Simulation summary

| Formula | Case | Method | OH kinetic energy perpendicular to the surface at 95.81 fs [eV] | OH kinetic energy perpendicular to the surface at 122.81 fs [eV] |
|---|---|---|---|---|
| α-cristobalite SiO2(101) with 4.9 F per nm², then modified (added HF: 0.6 per nm²) | recoil ejection of OH from the surface, kick along the outward normal to the group OH as a whole, which has 1 O-Si bond to the surface and whose O lies 0.61 Å below the highest atom, 1.63 nm² cell at 0 K, one trajectory after a recoil of 8.219 eV | r2SCAN molecular dynamics | 0.31 | 0.31 |